Computed values

r2SCAN meta-GGA gives N5Ti4V (No. 139) (spin-unpolarized) a crystallographic density D_x of 5.57 g/cm^3, an E_coh per atom of 6.52 eV/atom and an electronic DOS g(E_F) of 0.457 per eV per atom.
DFT (PBE) gives B2Ir5Mg2P (No. 127) a crystallographic density D_x of 13.71 g/cm^3, a formation energy with respect to competing phases of -22 meV/atom, an E_coh per atom of 6.04 eV/atom and an electronic DOS g(E_F) of 0.29 per eV per atom.
DFT (PBE) gives GeScY (No. 129) a crystallographic density D_x of 4.90 g/cm^3, a formation energy with respect to competing phases of 16 meV/atom, an E_coh per atom of 4.75 eV/atom and an electronic DOS g(E_F) of 0.94 per eV per atom.
r2SCAN meta-GGA gives AsMnTl (No. 129) a crystallographic density D_x of 7.52 g/cm^3, an E_coh per atom of 3.04 eV/atom and an electronic DOS g(E_F) of 0.087 per eV per atom.
DFT (PBE) gives Cl6MnTl2V (No. 225) a crystallographic density D_x of 4.80 g/cm^3, a formation energy with respect to competing phases of 37 meV/atom and an E_coh per atom of 3.28 eV/atom.
r2SCAN meta-GGA gives MgMn4S8 (No. 166) a crystallographic density D_x of 3.32 g/cm^3, a formation energy with respect to competing phases of 32 meV/atom, an E_coh per atom of 3.88 eV/atom and an electronic DOS g(E_F) of 0.23 per eV per atom.
r2SCAN+U predicts that CrO2Rb (No. 166) has a crystallographic density D_x of 5.40 g/cm^3.
r2SCAN+U predicts that B3Fe2O12Y3 (No. 230) has a crystallographic density D_x of 5.14 g/cm^3 and a formation energy with respect to competing phases of 148 meV/atom.